## MgZnSSe in Pm, Br substituting for Se (site 3 of 4), 12.5% Br
r2SCAN meta-GGA results
lattice parameter a: 6.979 Å
b lattice parameter: 4.043 Å
c-axis length: 13.10 Å
average of the 4 shortest interatomic distances from the doping site: 2.746 Å
ΔV$_{atom}$/V$_{atom}$: 1.777 %

## Pt$_{4}$Ni$_{8}$Al$_{11}$Ga in I4/mmm
r2SCAN meta-GGA results
lattice parameter a: 5.810 Å
c-axis length: 17.98 Å

## Cr$_{3}$Si$_{4}$ in I4/mmm
PET-OMat-S (machine-learned potential) results
G$_{VRH}$: 150.9 GPa
Young's modulus E in the Hill approximation: 360.6 GPa
elastic constant C$_{11}$: 308.9 GPa
elastic constant C$_{12}$: 141.5 GPa
elastic constant C$_{13}$: 114.5 GPa
elastic constant C$_{33}$: 420.8 GPa

## Ti3IrO in Cmcm
r2SCAN meta-GGA results
mean density of states in a window of roughly ±0.4 eV centred on E$_{F}$: 0.631 states/eV per atom

## Hf$_{2}$Ni$_{4}$ZnAl in P-3m1, (10-10)-oriented surface, 7.0 Å slab
DFT (PBEsol) results
surface energy per unit area: 2.64 J/m^2

## Ti$_{3}$TaRu$_{4}$ in P4/mmm, neutral Ta-on-Ru antisite defect (8-fold site), supercell size: 32 atoms
r²SCAN+D3(BJ)+SOC results
mean density of states in a window of roughly ±0.4 eV centred on E$_{F}$: 0.401 states/eV per atom

## In2Sn5 in Immm
DFT (PBEsol) results
E$_{f}$: 0.02 eV per atom

## TaRuCu$_{2}$ in I4/mmm, (100)-oriented surface, 5.4 Å slab
r2SCAN meta-GGA results
surface energy per unit area: 2.82 J/m^2

## Ti$_{4}$ZnN$_{2}$ in Cmcm, neutral Zn-on-Ti antisite defect (14-fold site), 42 atoms per supercell, pure elements as reference
DFT (PBEsol) results
formation enthalpy: 2.09 eV

## HfZr2C3, (10-10) film, about 11 Å thick ({211} on the underlying cubic axes), with B for the outermost C
HSE06 hybrid DFT results
calculated band gap: 0.00 eV

## Nb4WC2N3 in P-6m2, neutral W vacancy, 40-atom cell
r2SCAN meta-GGA results
mean density of states in a window of roughly ±0.4 eV centred on E$_{F}$: 0.439 states/eV per atom

## Ta$_{8}$Zn, thin (110)-oriented layer, roughly 14 Å in thickness, outermost Ta sites occupied by Nb
vdW-DF3-opt2 results
mean density of states in a window of roughly ±0.2 eV centred on E$_{F}$: 0.940 states/eV per atom